Calculated properties

Sc3PtSi3 [Pnma]
functional: r²SCAN
44 component of the elastic stiffness tensor in Voigt notation: 86.1 GPa
55 component of the elastic stiffness tensor in Voigt notation: 88.8 GPa
66 component of the elastic stiffness tensor in Voigt notation: 86.2 GPa

ZnNiAs2O7 [P21/c]
functional: r2SCAN+U
44 component of the elastic stiffness tensor in Voigt notation: 53.8 GPa
55 component of the elastic stiffness tensor in Voigt notation: 36.3 GPa
66 component of the elastic stiffness tensor in Voigt notation: 51.2 GPa
15 component of the elastic stiffness tensor in Voigt notation: -19.0 GPa
25 component of the elastic stiffness tensor in Voigt notation: -13.6 GPa
35 component of the elastic stiffness tensor in Voigt notation: -13.7 GPa

MnVSbO6 [Pbcn]
functional: r2SCAN+U
44 component of the elastic stiffness tensor in Voigt notation: 77.3 GPa
55 component of the elastic stiffness tensor in Voigt notation: 96.1 GPa
66 component of the elastic stiffness tensor in Voigt notation: 54.8 GPa

Pd2PtCu9 [P4/mmm]
functional: r²SCAN
11 component of the elastic stiffness tensor in Voigt notation: 216 GPa
12 component of the elastic stiffness tensor in Voigt notation: 155 GPa
13 component of the elastic stiffness tensor in Voigt notation: 156 GPa
33 component of the elastic stiffness tensor in Voigt notation: 215 GPa
44 component of the elastic stiffness tensor in Voigt notation: 83.0 GPa
66 component of the elastic stiffness tensor in Voigt notation: 83.6 GPa